gallium arsenide (GaAs), arsenic–hydrogen defect pair (As_Ga–H_i), S = 1/2 center, net charge 0, symmetry ~C3v / DD-PBE0 on HSE06 geometries (remark: this charge is never the stable one) / spin population summed over all As atoms: 0.84 electrons / spin population summed over all Ga atoms: 0.15 electrons / spin population summed over all H atoms: 0.01 electrons